DFT results

Crystal  Symmetry  System  Theory  Remark  Change in volume per atom [%]
Mo3CrN4  P-3m1  In substituting for Cr, 1 in 4  PBE  doubtful  3.645
hcp Zn  P63/mmc, hexagonal  Ni_Zn, substitution level 1/36  r2SCAN  doubtful: the k-mesh, or the interpolation on it, may be too coarse  -5.140
Na2CrO4  Cmcm  N substituting for O (3-fold site), 12.5% N  r2SCAN  doubtful  1.435
CsSbO3  Pm-3m, cubic  W_Sb, substitution level 1/8  r2SCAN  doubtful: two programs disagree under PBEsol  1.239
HfZrVN3  P3m1, trigonal  W_Zr, substitution level 1/4  PBEsol  doubtful  -1.031